{"formula": "melt-quenched amorphous InGaZnO₄ (quench rate 270 K/ps)", "case": "O atom (bonded to 1 In, 1 Ga and 2 Zn; 3.58 Å from the defect) at an O vacancy (charge 0; the missing O was bonded to 1 In, 1 Ga and 2 Zn; nearest metals Ga at 1.7 Å, In at 1.8 Å, Zn at 2.5 Å, Zn at 2.6 Å and Ga at 3.4 Å)", "xc": "r2SCAN", "remark": "such values missed their lab check; a learned potential made the glass", "quadrupole coupling C_Q of ¹⁷O [MHz]": -1.62, "field-gradient asymmetry η": 0.48}
{"formula": "amorphous In-Ga-Zn oxide (In:Ga:Zn = 2:1:1)", "case": "O atom (bonded to 1 In and 2 Zn; 3.66 Å from the defect) at an O vacancy (charge +2; the missing O was bonded to 3 In and 1 Zn; nearest metals In at 2.2 Å, In at 2.6 Å, Zn at 2.7 Å, In at 2.7 Å and In at 3.3 Å)", "xc": "LAK on r2SCAN geometries", "remark": "such values missed their lab check; a learned potential made the glass; includes a lasting rearrangement of the glass", "quadrupole coupling C_Q of ¹⁷O [MHz]": 3.93}
{"formula": "amorphous In-Ga-Zn oxide (In:Ga:Zn = 1:3:2)", "case": "O atom (bonded to 2 Ga and 2 Zn at 1.86 to 2.13 Å), defect-free, quenched sample 5", "xc": "r2SCAN", "remark": "such values missed their lab check; a learned potential made the glass", "quadrupole coupling C_Q of ¹⁷O [MHz]": -2.42, "field-gradient asymmetry η": 0.43}
{"formula": "amorphous indium gallium zinc oxide with an atomic ratio of In:Ga:Zn = 1:1:2", "case": "O atom (bonded to 1 In, 1 Ga and 2 Zn; 2.91 Å from the defect) at an O vacancy (charge 0; the missing O was bonded to 1 Ga and 2 Zn; nearest metals Ga at 1.5 Å, Zn at 1.6 Å, Zn at 2.0 Å, Zn at 3.5 Å and Zn at 3.6 Å)", "xc": "r2SCAN", "remark": "such values missed their lab check; a learned potential made the glass", "quadrupole coupling C_Q of ¹⁷O [MHz]": 1.93, "field-gradient asymmetry η": 0.34}
{"formula": "amorphous In-Ga-Zn oxide (In:Ga:Zn = 2:1:2)", "case": "O atom (bonded to 2 In and 2 Zn; 2.88 Å from the defect) at interstitial H (charge -1; as H on metal; nearest metals In at 1.8 Å, In at 2.0 Å, In at 3.0 Å, Ga at 3.0 Å and Zn at 3.2 Å)", "xc": "r2SCAN", "remark": "such values missed their lab check; a learned potential made the glass; usually not the lowest form at this charge; the sign means little, as η is near 1", "quadrupole coupling C_Q of ¹⁷O [MHz]": 1.36, "field-gradient asymmetry η": 0.97}
{"formula": "amorphous indium gallium zinc oxide with an atomic ratio of In:Ga:Zn = 2:2:1", "case": "O atom (bonded to 1 In, 1 Ga and 1 Zn at 1.85 to 2.01 Å), no defects, quench #7", "xc": "r2SCAN", "remark": "such values missed their lab check; a learned potential made the glass", "quadrupole coupling C_Q of ¹⁷O [MHz]": 4.93, "field-gradient asymmetry η": 0.34}
{"formula": "amorphous indium gallium zinc oxide with an atomic ratio of In:Ga:Zn = 5:1:6", "case": "O atom (bonded to 1 In and 3 Zn at 1.94 to 2.05 Å), no defects, quench #4", "xc": "HSE06 on r2SCAN geometries", "remark": "such values missed their lab check; a learned potential made the glass", "quadrupole coupling C_Q of ¹⁷O [MHz]": -3.69}
{"formula": "amorphous indium gallium zinc oxide with an atomic ratio of In:Ga:Zn = 5:1:3", "case": "O atom (bonded to 2 In and 2 Zn; 2.44 Å from the defect) at interstitial H (charge -1; as H on metal; nearest metals Zn at 1.7 Å, In at 1.7 Å, Zn at 2.5 Å, In at 3.1 Å and In at 3.3 Å)", "xc": "HSE06 on r2SCAN geometries", "remark": "such values missed their lab check; a learned potential made the glass; usually not the lowest form at this charge", "quadrupole coupling C_Q of ¹⁷O [MHz]": 2.66}
{"formula": "amorphous indium gallium zinc oxide with an atomic ratio of In:Ga:Zn = 1:1:4", "case": "O atom (bonded to 1 Ga and 2 Zn; 3.34 Å from the defect) at interstitial H (charge -1; as a hydroxyl; nearest metals Zn at 2.4 Å, Zn at 2.4 Å, Ga at 3.1 Å, In at 3.4 Å and Ga at 3.4 Å)", "xc": "HSE06 on r2SCAN geometries", "remark": "such values missed their lab check; a learned potential made the glass; metals trap two of the electrons, and in HSE06 such forms are almost never as stable as charge +1", "quadrupole coupling C_Q of ¹⁷O [MHz]": 5.29}
{"formula": "amorphous In-Ga oxide (In:Ga = 1:1)", "case": "O atom (bonded to 3 In and 1 Ga; 3.30 Å from the defect) at interstitial H (charge +1; as a hydroxyl; nearest metals Ga at 2.3 Å, Ga at 2.3 Å, Ga at 2.5 Å, Ga at 2.9 Å and In at 3.2 Å)", "xc": "HSE06 on r2SCAN geometries", "remark": "such values missed their lab check; a learned potential made the glass", "quadrupole coupling C_Q of ¹⁷O [MHz]": -3.80}
{"formula": "amorphous In-Ga mixed oxide with a molar In-to-Ga ratio of 3:1", "case": "O atom (bonded to 2 In and 1 Ga; 2.67 Å from the defect) at an O vacancy holding one H (charge -1; as H on metal; the missing O was bonded to 2 In and 2 Ga; nearest metals Ga at 2.0 Å, In at 2.2 Å, In at 2.4 Å, Ga at 2.5 Å and Ga at 3.3 Å)", "xc": "r2SCAN", "remark": "such values missed their lab check; a learned potential made the glass; it may ionize in a larger cell; metals trap two of the electrons, and in HSE06 such forms are almost never as stable as charge +1; includes a lasting rearrangement of the glass", "quadrupole coupling C_Q of ¹⁷O [MHz]": 4.44, "field-gradient asymmetry η": 0.10}
{"formula": "amorphous Ga-Zn mixed oxide with a molar Ga-to-Zn ratio of 1:1", "case": "O atom (bonded to 1 Ga and 2 Zn; 3.49 Å from the defect) at interstitial H (charge +1; as a hydroxyl; nearest metals Zn at 2.3 Å, Zn at 2.4 Å, Zn at 2.5 Å, Zn at 2.8 Å and Zn at 3.2 Å)", "xc": "r2SCAN", "remark": "such values missed their lab check; a learned potential made the glass", "quadrupole coupling C_Q of ¹⁷O [MHz]": -4.40, "field-gradient asymmetry η": 0.72}
{"formula": "amorphous indium gallium zinc oxide with an atomic ratio of In:Ga:Zn = 1:3:6", "case": "O atom (bonded to 1 In, 1 Ga and 1 Zn; 3.93 Å from the defect) at an O vacancy holding one H (charge +1; as H on metal; the missing O was bonded to 1 Ga and 2 Zn; nearest metals Ga at 1.8 Å, Zn at 1.9 Å, Zn at 2.3 Å, Zn at 2.6 Å and Ga at 3.3 Å)", "xc": "LAK on r2SCAN geometries", "remark": "such values missed their lab check; a learned potential made the glass", "quadrupole coupling C_Q of ¹⁷O [MHz]": 5.01}
{"formula": "amorphous In-Zn mixed oxide with a molar In-to-Zn ratio of 1:3", "case": "O atom (bonded to 2 In and 1 Zn at 1.94 to 2.14 Å), no defects, quench #4", "xc": "r2SCAN", "remark": "such values missed their lab check; a learned potential made the glass", "quadrupole coupling C_Q of ¹⁷O [MHz]": 3.58, "field-gradient asymmetry η": 0.21}
{"formula": "amorphous In-Ga-Zn oxide (In:Ga:Zn = 10:1:1)", "case": "O atom (bonded to 3 In and 1 Zn; 2.46 Å from the defect) at an O vacancy (charge 0; the missing O was bonded to 3 In; nearest metals In at 1.4 Å, In at 2.1 Å, In at 2.2 Å, In at 3.2 Å and In at 3.6 Å)", "xc": "HSE06 on r2SCAN geometries", "remark": "such values missed their lab check; a learned potential made the glass", "quadrupole coupling C_Q of ¹⁷O [MHz]": 1.73}
{"formula": "amorphous Ga-Zn mixed oxide with a molar Ga-to-Zn ratio of 1:2", "case": "O atom (bonded to 2 Ga and 1 Zn at 1.82 to 1.94 Å), no defects, quench #1", "xc": "r2SCAN", "remark": "such values missed their lab check; a learned potential made the glass; the sign means little, as η is near 1", "quadrupole coupling C_Q of ¹⁷O [MHz]": 4.68, "field-gradient asymmetry η": 0.92}